Q: What does rev-vdW-DF2 give for COH(ads) → CO(ads) + H(ads) on Al-terminated Al3Ti(110) (remark: not checked against measurements)?
A: The reaction energy at infinite separation of the adsorbed species is -0.79 eV.

Q: What does r2SCAN+rVV10//rev-vdW-DF2 give for the reaction CH2OH* → CHOH* + H* on Ru(10-11) (remark: not checked against measurements)?
A: The reaction energy at infinite separation of the adsorbed species is -0.38 eV.

Task: estimate the r2SCAN on r2SCAN+rVV10 geometries result for a C atom (in CHO2; bonded to H and 2 O) of reacted HCOOH (split into CHO2 (on Si) and H (on O)) on dried a-SiO2 slab with a free OH coverage of 1.4 nm⁻² and strained Si exposed at the surface (coverage = 0.69/nm2) (remark: one small patch, and a learned potential made the glass; the surface is metastable, as it has a lower form; other products may be lower).
Answer: net Bader charge of the carbon atom in the ground state 1.63 e

Q: What does r²SCAN give for S on O's site in HfZrO4 [Pc] (an ordered alloy, in its lowest form at each charge) (remark: not checked against measurements)?
A: The relaxation volume of the defect with charge +2, electron chemical potential at the VBM is 13.9 Å^3, the relaxation volume in charge state +2 with the Fermi level at the conduction band minimum is 18.1 Å^3, the gradient of formation energy against tensile biaxial strain, (001) plane, charge +2, p-type limit (EF at VBM) is -235 meV/% and the strain sensitivity of the charged-state formation energy at the VBM, q = +2, uniaxial tensile stress along [100], signed per unit tensile strain is -66 meV/%.

Q: What does HSE06 on r2SCAN+rVV10 geometries give for polar orthorhombic (Pca21) ZrO2 with Sn on 3.12% of the cation sites (stress-free cell, one SQS of composition Zr31SnO64, uniform +P to -P reversal, polar ↔ spacer layers) (remark: the band's highest image may be no saddle; another path to the same state is lower)?
A: The computed bandgap energy (at the transition state) is 5.82 eV.

Task: estimate the HSE06 result for a Ti interstitial in ZnTe (zinc telluride) [F-43m] (remark: a lower state may be missing; this method missed its lab check on levels).
Answer: ZPL position for electron capture by a center of charge +2 1.43 eV, reorganisation energy λ for electron capture by a centre of charge +2 0.14 eV, avg. phonon energy (e⁻ capture at q = +2) 21 meV, lower bound on the Huang–Rhys factor S for electron capture in charge state +2 6.9, classical energy barrier to non-radiative electron capture by the defect in charge state +2 2.87 eV and PL band maximum ħω_max for radiative capture of a CBM electron in charge state +2 1.28 eV

Q: What does HSE06 (partly with r2SCAN force constants) + T-matrix and Boltzmann transport give for a Mo dopant on a C site in 4H-silicon carbide (4H, C(h) site, q = +2, Mo off-site in an interstitial-vacancy-like geometry, no phonon-carrier scattering, n_def = 1e20 cm⁻³, isotropic average) (remark: the same calculation in r2SCAN missed its lab check on dopants that give free carriers; from a small supercell, whose images affect the defect strongly)?
A: The lattice thermal conductivity κL at 300 K in the mass-only approximation for defect scattering is 182 W m-1 K-1.

Task: estimate the transition-state theory on optB88-vdW//r2SCAN+rVV10 (no better than guessing on published processes) result for the initial uptake of tetraisopropoxohafnium after the inhibitor (dimethylamino)trimethylsilane (100 Pa; a full layer wherever it stays) on clean W(110) compared with amorphous SiO2 with an OH density of 4.1 nm⁻² (precursor pressure of 10 Pa) (remark: r2SCAN+rVV10 missed its lab check on sticking probabilities; first steps on ideal surfaces, not a film's selectivity; one patch of a glass that a learned potential made; the slab has a lower form; this approach missed its lab check on selectivity; uptake on SiO2 may be too high; uptake on W(110) may be too high).
Answer: log10 uptake rate on W(110) minus log10 uptake rate on SiO2 at 150 °C -0.4 and log10 uptake rate on W(110) minus log10 uptake rate on SiO2 at 250 °C -0.3

Task: estimate the PBEsol on HSE06 geometries result for a Sb dopant on an Al site in alpha-alumina (charge +1, spin 1/2, about C3 symmetry, nucleus: Al with 6 O at 1.83 to 2.03 Å, 2.86 Å from the atom with the most spin) (remark: this charge is never the stable one; the isotropic part lacks core polarization).
Answer: ²⁷Al Fermi contact coupling A_iso -2.50 MHz and ²⁷Al anisotropic hyperfine constant b (A∥ = a + 2b) 0.33 MHz

Task: estimate the r2SCAN ΔSCF on r2SCAN+rVV10 geometries result for a surface O atom (bonded to 3 Hf, and to Si of the adsorbate; 1.3 Å below the adsorbate-free surface's top heavy atom) beside the adsorbed product of the step O-H* + Si(OEt)4 → O-Si(OEt)3* + EtOH on OH-terminated m-HfO2(-111) (terminal OH: 2.3 nm⁻², bridging OH: 2.3 nm⁻²) (coverage = 0.76/nm2) (remark: its lab check passed, but had no case like this; the product may have lower forms).
Answer: O 1s core-level binding energy (CLBE, from the surface's pre-adsorption vacuum level, aligned to one measured peak) 535.40 eV, O 1s binding energy shift relative to the substrate peak 0.20 eV, ΔBE_initial(O 1s) vs. substrate peak -0.17 eV and final-state contribution to the O 1s core-level shift relative to the substrate peak 0.37 eV

Task: estimate the RPBE molecular dynamics result for one impact of a neutral 15 eV Ar atom on monolayer of MoS2 (incident along the normal, on a line that passes 1.44 Å from S at the top and 1.89 Å from S at the top, slab at 0 K) (remark: not checked against measurements; one trajectory, not a mean).
Answer: Ar kinetic energy after reflection 6.00 eV and retained energy fraction of reflected Ar 40.0 %

Task: estimate the LAK on r2SCAN geometries result for an O atom (bonded to 2 Ga and 1 Zn; 3.49 Å from the defect) at interstitial H (charge +1; as a hydroxyl; nearest metals In at 2.3 Å, Zn at 2.4 Å, Zn at 2.4 Å, Ga at 2.7 Å and In at 2.8 Å) in amorphous InGaZnO4 (cooled at 3 K/ps) (remark: such values missed their lab check; a learned potential made the glass; includes a lasting rearrangement of the glass).
Answer: ¹⁷O quadrupolar coupling constant C_Q 4.32 MHz

Task: estimate the LAK on r2SCAN geometries result for an O atom (neighbours Ga at 1.88 Å (which has 5 O), Zn at 2.02 Å (5 O), In at 2.21 Å (6 O), In at 2.38 Å (4 O); 3.44 Å from the defect) at an O vacancy (charge 0; the missing O was bonded to 1 In, 1 Ga and 2 Zn; nearest metals Zn at 1.7 Å, In at 1.7 Å, Ga at 2.0 Å, Zn at 2.4 Å and Zn at 3.5 Å) in In-Ga-Zn oxide (amorphous, 2:1:3 metal atomic ratio) (remark: such values missed their lab check; a learned potential made the glass; it may ionize in a larger cell; includes a lasting rearrangement of the glass).
Answer: ¹⁷O quadrupolar coupling constant C_Q -3.20 MHz and EFG tensor asymmetry 0.53

Q: What does scalar-relativistic r2SCAN give for a neutral Zr atom interacting with a neutral In atom in vacuum (lowest-energy state found, zero impact parameter, as a function of c.m. collision energy) (remark: not checked against measurements)?
A: The minimum approach distance at an energy of 300 eV is 0.935 Å, the minimum approach distance at an energy of 1000 eV is 0.695 Å and the minimum approach distance at an energy of 3000 eV is 0.4907 Å.

Q: What does LAK on r2SCAN geometries give for an O atom (bonded to 1 In, 1 Ga and 1 Zn; 3.54 Å from the defect) at an O vacancy holding one H (charge +1; as H on metal; the missing O was bonded to 2 In and 2 Zn; nearest metals Zn at 1.8 Å, In at 2.2 Å, Zn at 2.6 Å, In at 3.1 Å and Ga at 3.1 Å) in In-Ga-Zn oxide (amorphous, 3:1:1 metal atomic ratio) (remark: such values missed their lab check; a learned potential made the glass)?
A: The ¹⁷O quadrupolar coupling constant C_Q is -2.61 MHz.

Q: What does HSE06 + Boltzmann transport with a constant mean free path give for gamma-CuTi-type AgZr (r2SCAN-relaxed structure) (remark: the same calculation in r2SCAN missed its lab check; a component's sign depends on the scattering that is assumed)?
A: The ordinary RH at 295 K (H ∥ a, low-field limit, negative if electron-like) is 1.81 ×10⁻¹⁰ m³/C, the normal Hall coefficient at 295 K in a weak magnetic field parallel to c (negative for n-type conduction) is -0.281 ×10⁻¹⁰ m³/C and the orientation-averaged normal Hall coefficient at 295 K (low field, negative for n-type conduction) is 1.12 ×10⁻¹⁰ m³/C.